Calculated properties

[r2SCAN] BaFeCuGa5 [C2/m, monoclinic]: average DOS within approximately ±0.4 eV of the Fermi level = 0.398 states/eV per atom, spin polarization near the Fermi level = -26.82 %, maximum local spin moment = 2.075 μ_B
[TM] Hf5S3Se5Te2 [P3m1], P substituting for Se (site 2 of 5), 1 in 15 (remark: doubtful: it includes the strain energy of another functional's geometry): ΔE_sub = 1.3 eV
[HSE06] La2TaN3O [Immm, orthorhombic], (100) facet, 7.9 Å film: specific surface energy = 1.2 J m-2
[PBEsol] NaCuF3 [Pnma, orthorhombic], (001) facet, 5.4 Å film: specific surface energy = 0.3 J m-2
[PBEsol] Fe5Pt4Ni [Pmmm, orthorhombic]: average DOS within approximately ±0.2 eV of the Fermi level = 0.647 states/eV per atom, spin polarization near the Fermi level = -34.85 %, arithmetic mean of the Voigt and Reuss shear moduli = 104.6 GPa, polycrystalline Young's modulus (Hill) = 272.3 GPa, maximum local spin moment = 2.877 μ_B, Poisson's ratio νH in the Hill approximation = 0.301
[r2SCAN] Si2Ge3C3 [Cm, monoclinic]: ΔEf = 0.4 eV atom⁻¹
[HSEsol] CoAuIn [P3m1, trigonal], (11-20) facet, 6.7 Å film: net magnetic moment μ = 0.6 Bohr magnetons per atom
[HSE06] HfAgZn14 [Amm2, orthorhombic], neutral vacancy on the Zn sublattice (next to 12 Zn), 32-atom cell, from the pure elements (remark: doubtful: it includes the strain energy of another functional's geometry): formation energy E_f = 0.4 eV
[OFR2] ScHf2Zr4Ti [P4/mmm, tetragonal]: average DOS within approximately ±0.4 eV of the Fermi level = 1.483 states/eV per atom
[HSE06] Au3Ag [I4/mmm, tetragonal], (100) facet, 4.1 Å film (remark: doubtful: it includes the strain energy of another functional's geometry): specific surface energy = 1.0 J m-2
[PBEsol] Ca2YZn3 [P4/mmm]: bulk elastic modulus = 45 GPa
[LDA] GaAl3B2P6 [C2, monoclinic], Se replacing P (next to 2 Al and 2 B), 1 in 18 (remark: doubtful: it includes the strain energy of another functional's geometry): ΔE_sub = 0.5 eV
[SOGGA] Ni3Te2Se4 [C2/m, monoclinic], (110) facet, 10.8 Å film (remark: doubtful: it includes the strain energy of another functional's geometry): specific surface energy = 0.9 J m-2
[MVS] Mg5Au6Ga [Immm, orthorhombic], (001) facet, 20.8 Å film: E_vac − EF = 4.1 eV
[r2SCAN] CsSnBiI4Br2 [Cc, monoclinic]: harmonic average of the effective mass of holes over crystal directions = 3.157 m0
[optB86b-vdW] TiBi2 [I4/mcm, tetragonal], (101) facet, 8.9 Å film: E_vac − EF = 4.2 eV